Calculated properties

La2Pd2Si (space group C2/c) by r2SCAN -> plasma frequency 1.65 eV, rms band velocity at the Fermi level 2.78 ×10⁵ m/s, ρ$_{0λ}$ product 55.1 ×10⁻¹⁶ Ω m², lowest plasma frequency ω$_p$ 1.11 eV, largest intraband plasma frequency 2.14 eV, ρ$_{0λ}$ along the best axis 35.6 ×10⁻¹⁶ Ω m²
Sc-Rh-Cu-Zn compound Sc$_4$RhCu$_2$Zn (space group R$\bar{3}$m, No. 166) by r2SCAN -> plasma frequency 4.45 eV, rms band velocity at the Fermi level 4.61 ×10⁵ m/s, ρ$_{0λ}$ product 12.0 ×10⁻¹⁶ Ω m², lowest plasma frequency ω$_p$ 4.15 eV, largest intraband plasma frequency 4.59 eV, ρ$_{0λ}$ along the best axis 11.3 ×10⁻¹⁶ Ω m²
Sc-Pt-Cu compound Sc$_6$PtCu$_2$ (space group Immm, No. 71) by r2SCAN -> plasma frequency 1.93 eV, rms band velocity at the Fermi level 1.79 ×10⁵ m/s, ρ$_{0λ}$ product 26.4 ×10⁻¹⁶ Ω m², lowest plasma frequency ω$_p$ 1.82 eV, largest intraband plasma frequency 2.03 eV, ρ$_{0λ}$ along the best axis 24.4 ×10⁻¹⁶ Ω m²
Ge2 Rh2 U1 (space group I4/mmm) by r2SCAN -> plasma frequency 2.82 eV, rms band velocity at the Fermi level 2.70 ×10⁵ m/s, ρ$_{0λ}$ product 18.8 ×10⁻¹⁶ Ω m², lowest plasma frequency ω$_p$ 2.61 eV, largest intraband plasma frequency 3.18 eV, ρ$_{0λ}$ along the best axis 16.5 ×10⁻¹⁶ Ω m²